Calculated properties

ordered SnS1.25Se0.75 [Pm, #6], Pm chemical order, 46% hetero-pairs | MACE-MPA-0+D3(BJ) (machine-learned potential) | E_rel (reference: Pm ordering, 50% unlike pairs): -0.408 meV/atom